DFT results

amorphous SiO2 surface bearing 4.1 OH groups per nm², NH3 adsorbed on a full inhibitor layer of bis(dimethylamino)dimethylsilane (bound by SiMe2(NMe2)2 + H* → SiC4H12N* + C2H7N; 2.1 per nm²), 1.45 nm² cell by r²SCAN+rVV10 (remark: one patch of a glass that a learned potential made; the slab has a lower form) => dipole moment change per cell upon adsorption (positive end outward = positive) 0.05 e Å, zero-point energy (ZPE) contribution to the adsorption energy 0.07 eV, harmonic ΔS of adsorption at 250 °C and 1 bar -133 J/(mol K)
a-Si3N4 slab terminated by NH2 (4.3 nm⁻²) and NH (4.3 nm⁻²), methanethiol adsorbed, 1.16 nm² cell by r²SCAN+rVV10 (remark: one patch of a glass that a learned potential made; the slab has a lower form) => dipole moment change per cell upon adsorption (positive end outward = positive) -0.13 e Å, zero-point energy (ZPE) contribution to the adsorption energy 0.04 eV, harmonic ΔS of adsorption at 250 °C and 1 bar -147 J/(mol K)
TiN(111) capped by 1 ML O in the next-layer N positions, with one in three O bearing H, (cyclopentadienyl)tris(dimethylamido)hafnium adsorbed, 0.93 nm² cell by r²SCAN+rVV10 (remark: crowded by its periodic images) => dipole moment change per cell upon adsorption (positive end outward = positive) 0.34 e Å, change in work function upon adsorption -0.66 eV, zero-point energy (ZPE) contribution to the adsorption energy 0.05 eV, harmonic ΔS of adsorption at 250 °C and 1 bar -258 J/(mol K)